| Crystal | Case | Functional | Remark | Initial-state indium 1s core-electron binding energy minus its mean value in the film without defects [eV] | Initial-state In 1s core-level shift (CLS) from the same atom's binding energy in the pristine structure [eV] |
|---|---|---|---|---|---|
| low-density non-crystalline InGaZnO<sub>4</sub> (mass density 5.53 g/cm³) | In atom (bonded to 6 O; 3.01 Å from the defect) at an O vacancy holding two H (charge +2; as one H on metal and a hydroxyl; the missing O was bonded to 2 In and 2 Zn; nearest metals In at 1.9 Å, In at 2.1 Å, Zn at 2.4 Å, Zn at 3.1 Å and Ga at 3.6 Å) | r2SCAN | not checked against measurements; a learned potential made the glass; without the cell's charged background, about 0.2 eV higher per unit of positive charge; with the core hole its sign may differ | 0.09 | 0.39 |